Computed values

ordered In0.75Ga0.25P0.25Sb0.75 [Pm, monoclinic] / DFT-r2SCAN / density 5.428 g/cm³ / mean distance to the nearest neighbour 2.622 Å / lattice constant a 6.282 Å / lattice constant b 4.441 Å / lattice constant c 8.887 Å / β of the conventional cell 90.17 °
Au2TaSe (gold tantalum selenide) [R-3m, rhombohedral] / DFT-PBEsol / density 13.66 g/cm³ / mean distance to the nearest neighbour 2.697 Å / lattice constant a 3.635 Å / lattice constant c 20.84 Å / mean distance from the Ta site to its 6 nearest neighbours 2.669 Å
ordered In0.625Ga0.375As [Pm, monoclinic] / DFT-r2SCAN / density 5.455 g/cm³ / mean distance to the nearest neighbour 2.525 Å / lattice constant a 8.421 Å / lattice constant b 4.206 Å / lattice constant c 11.88 Å / β of the conventional cell 90.07 °
Si5C3 [P-4m2], at 1.5 GPa / DFT-r2SCAN / density 3.071 g/cm³ / mean distance to the nearest neighbour 1.994 Å / shortest distance from Si to its first shell of neighbours 1.830 Å / longest distance from Si to its first shell of neighbours 2.652 Å / change in volume -10.65 %
HfWO5 (hafnium tungsten oxide) [C2/m, monoclinic], Cm ordering, 71% unlike pairs / DFT-r2SCAN / density 7.460 g/cm³ / mean distance to the nearest neighbour 1.885 Å / lattice constant a 7.713 Å / lattice constant b 7.797 Å / lattice constant c 6.844 Å / β of the conventional cell 106.9 °
Co2Pd2GaSb (cobalt palladium gallium antimonide) [P-6m2, hexagonal] / DFT-PBEsol / density 10.48 g/cm³ / mean distance to the nearest neighbour 2.499 Å / lattice constant a 4.206 Å / lattice constant c 5.397 Å / mean distance from the Pd site to its 14 nearest neighbours 2.767 Å
BeCP2 [I-42d, tetragonal] / DFT-r2SCAN / density 1.787 g/cm³ / mean distance to the nearest neighbour 1.761 Å / lattice constant a 9.886 Å / lattice constant c 6.310 Å / mean distance from the P site to its first shell of neighbours 1.624 Å
HgCd6S3Se4 [R3m] / DFT-r2SCAN / density 6.939 g/cm³ / mean distance to the nearest neighbour 2.786 Å / lattice constant a 3.961 Å / lattice constant c 68.03 Å / mean distance from the Hg site to its 6 nearest neighbours 2.828 Å
Sr2TiRuO6 [Fm-3m] / DFT-r2SCAN / density 5.812 g/cm³ / mean distance to the nearest neighbour 2.113 Å / lattice constant a 7.831 Å / mean distance from the Ru site to its 6 nearest neighbours 1.969 Å
InNbCl5 (indium niobium chloride) [Imma, orthorhombic] / DFT-PBEsol / density 2.878 g/cm³ / mean distance to the nearest neighbour 2.483 Å / lattice constant a 8.319 Å / lattice constant b 9.470 Å / lattice constant c 11.28 Å / mean distance from the Cl site to its first shell of neighbours 2.389 Å
Ni5AgCu4Al2 intermetallic [Cm, monoclinic] / DFT-r2SCAN / density 8.383 g/cm³ / mean distance to the nearest neighbour 2.460 Å / lattice constant a 12.99 Å / lattice constant b 3.724 Å / lattice constant c 6.822 Å / β of the conventional cell 121.6 °
Rh3B2 [Imma] / DFT-PBEsol / density 9.779 g/cm³ / mean distance to the nearest neighbour 2.080 Å / lattice constant a 2.806 Å / lattice constant b 5.612 Å / lattice constant c 14.25 Å / mean distance from the Rh site to its first shell of neighbours 2.150 Å
Sr3Mg2Ag2Sb4 (strontium magnesium silver antimonide) [P-3m1, trigonal] / DFT-r2SCAN / density 5.189 g/cm³ / mean distance to the nearest neighbour 2.988 Å / lattice constant a 4.758 Å / lattice constant c 16.55 Å / mean distance from the Sb site to its first shell of neighbours 2.830 Å
ordered LaAs0.8Sb0.2 [R-3m, rhombohedral] / DFT-r2SCAN / density 6.019 g/cm³ / mean distance to the nearest neighbour 3.119 Å / lattice constant a 4.426 Å / lattice constant c 54.43 Å / mean distance from the Sb site to its 6 nearest neighbours 3.239 Å
CoNiAg2Al6 [Amm2] / DFT-r2SCAN / density 5.785 g/cm³ / mean distance to the nearest neighbour 2.554 Å / lattice constant a 4.488 Å / lattice constant b 4.480 Å / lattice constant c 14.14 Å / mean distance from the Co site to its 14 nearest neighbours 2.811 Å
TaVGe [P-62m] / DFT-PBEsol / density 11.23 g/cm³ / mean distance to the nearest neighbour 2.537 Å / lattice constant a 6.752 Å / lattice constant c 3.421 Å / mean distance from the V site to its 4 nearest neighbours 2.492 Å
TaRh2 intermetallic [Immm, orthorhombic] / DFT-r2SCAN / density 14.20 g/cm³ / mean distance to the nearest neighbour 2.717 Å / lattice constant a 2.863 Å / lattice constant b 3.680 Å / lattice constant c 8.585 Å / mean distance from the Rh site to its 12 nearest neighbours 2.781 Å
Sc4PtCdAlGa [R3m, rhombohedral] / DFT-r2SCAN / density 6.228 g/cm³ / mean distance to the nearest neighbour 2.813 Å / lattice constant a 4.783 Å / lattice constant c 23.58 Å / mean distance from the Cd site to its 14 nearest neighbours 3.144 Å
AuMgBi intermetallic [P3m1, trigonal] / DFT-PBEsol / density 10.26 g/cm³ / mean distance to the nearest neighbour 2.799 Å / lattice constant a 4.582 Å / lattice constant c 3.832 Å / mean distance from the Mg site to its 3 nearest neighbours 2.730 Å
ordered Lu2In0.5Ga0.5N [P-6m2, hexagonal] / DFT-r2SCAN / density 10.18 g/cm³ / mean distance to the nearest neighbour 2.540 Å / lattice constant a 3.413 Å / lattice constant c 14.76 Å / mean distance from the Lu site to its 3 nearest neighbours 2.360 Å
ordered SrMg0.5Hg0.5As2 [I-4m2, tetragonal] / DFT-r2SCAN / density 5.863 g/cm³ / mean distance to the nearest neighbour 2.905 Å / lattice constant a 4.171 Å / lattice constant c 22.79 Å / mean distance from the Sr site to its 8 nearest neighbours 3.259 Å
Sc2TaN3O [Immm, orthorhombic] / DFT-r2SCAN / density 6.198 g/cm³ / mean distance to the nearest neighbour 1.943 Å / lattice constant a 3.849 Å / lattice constant b 3.974 Å / lattice constant c 11.52 Å / mean distance from the Sc site to its first shell of neighbours 1.941 Å
CoAu4Mg3 [I4/mmm] / DFT-PBEsol / density 11.76 g/cm³ / mean distance to the nearest neighbour 2.729 Å / lattice constant a 4.506 Å / lattice constant c 12.79 Å / mean distance from the Co site to its 8 nearest neighbours 2.716 Å
C14H4O12 [P-1, triclinic] / r²SCAN+D3(BJ) / density 1.974 g/cm³ / mean distance to the nearest neighbour 1.272 Å / lattice constant a 5.053 Å / lattice constant b 6.353 Å / lattice constant c 10.28 Å / mean distance from the O site to its 2 nearest neighbours 1.382 Å
CoB4O7 [Cmcm, orthorhombic], AFM, alternating (001) planes / DFT-r2SCAN / density 3.917 g/cm³ / mean distance to the nearest neighbour 1.509 Å
Hg6S5Se [C222, orthorhombic] / DFT-r2SCAN / density 7.505 g/cm³ / mean distance to the nearest neighbour 2.574 Å / lattice constant a 5.973 Å / lattice constant b 17.89 Å / lattice constant c 5.973 Å / mean distance from the Hg site to its 4 nearest neighbours 2.586 Å
Sn2InTe4 (tin indium telluride) [P2/m, monoclinic] / DFT-r2SCAN / density 6.193 g/cm³ / mean distance to the nearest neighbour 3.038 Å / lattice constant a 7.356 Å / lattice constant b 4.263 Å / lattice constant c 7.379 Å / β of the conventional cell 91.77 °
RuCo3Ni4Ge4 [P3m1] / DFT-r2SCAN / density 9.355 g/cm³ / mean distance to the nearest neighbour 2.406 Å / lattice constant a 4.037 Å / lattice constant c 10.10 Å / mean distance from the Ru site to its 11 nearest neighbours 2.581 Å
Pb3Hg5Se8 (lead mercury selenide) [P3m1, trigonal] / DFT-r2SCAN / density 7.089 g/cm³ / mean distance to the nearest neighbour 2.735 Å / lattice constant a 4.394 Å / lattice constant c 31.61 Å / mean distance from the Se site to its first shell of neighbours 2.765 Å
RbSnTe2 [I4/mcm] / DFT-r2SCAN / density 5.063 g/cm³ / mean distance to the nearest neighbour 3.153 Å / lattice constant a 8.940 Å / lattice constant c 7.541 Å / mean distance from the Rb site to its 10 nearest neighbours 3.784 Å
Ag2CuAsTe4 [I-4, tetragonal] / DFT-r2SCAN / density 6.040 g/cm³ / mean distance to the nearest neighbour 2.614 Å / lattice constant a 6.323 Å / lattice constant c 11.89 Å / mean distance from the As site to its 4 nearest neighbours 2.659 Å
Co3PtGe4 (cobalt platinum germanide) [C2/m, monoclinic] / DFT-r2SCAN / density 9.951 g/cm³ / mean distance to the nearest neighbour 2.400 Å / lattice constant a 11.75 Å / lattice constant b 3.783 Å / lattice constant c 5.061 Å / β of the conventional cell 100.6 °